Computed values

Formula	System	Theory	Remark	Result
•Si≡O_3 centre near the polar-face 4H-SiC/SiO<sub>2</sub> interface	4.6 Å into the amorphous SiO2 from interface 1, the Si face, (0001), of 4H-SiC against SiO2, total charge 0, reaction: Si• + H2S → Si-SH + H	RPBE + transition-state theory with a kT/h prefactor	one path at one site in one model; no saddle lies above both ends; not checked against measurements	log10 of the ZPE-corrected forward rate constant in s⁻¹ at 125 °C 9.5; log10 of the ZPE-corrected forward rate constant in s⁻¹ at 400 °C 11.1
alpha-aluminum(III) oxide	interstitial Ru (Ru<sub>i</sub>), charge -1, spin 1/2, about C1 symmetry, nucleus: Ru with 4 O at 2.01 to 2.52 Å and 3 Al at 2.19 to 2.28 Å, part of the defect and with the most spin	DFT-HSE06	transition-metal guests' couplings missed their lab check; this charge is never the stable one; the orbital term is left out, and may be large	isotropic HFCC of ¹⁰¹Ru -105 MHz; axial component b of the ¹⁰¹Ru hyperfine tensor (A∥ = A<sub>iso</sub> + 2b) 24.2 MHz
O vacancy in amorphous In-Ga-Sn-Zn oxide (In:Ga:Sn:Zn = 2:1:1:2)	-	DFT-r2SCAN	a learned potential made the glass; probably too shallow; leaves out levels buried in the valence band; some of its traps are shallow in r2SCAN, and may ionise in a larger cell	site-to-site spread (SD) of the occupied defect Kohn-Sham eigenvalue, charge state 0 0.24 eV
amorphous-phase WO<sub>3</sub>	one H2 molecule, at the bottleneck of one simulation cell, centered 3.05 Å from the nearest atom of the unperturbed glass, shortest guest–host contact H···O 3.07 Å	transition-state theory on r2SCAN+rVV10	not checked against measurements; a learned potential made the glass; its cells are open ones, with large voids; may be far too high, as there is hardly a barrier; a lower path may be missing; the top is approximate, as no saddle converged; uncertain by an order of magnitude or more; a real film may be far more permeable	log10 permeability coefficient (mol m⁻¹ s⁻¹ Pa⁻¹) for that cell at 25 °C, dilute gas -11.2; log10 permeability coefficient (mol m⁻¹ s⁻¹ Pa⁻¹) for that cell at 200 °C, dilute gas -11.2; log10 permeability coefficient (mol m⁻¹ s⁻¹ Pa⁻¹) for that cell at 400 °C, dilute gas -11.1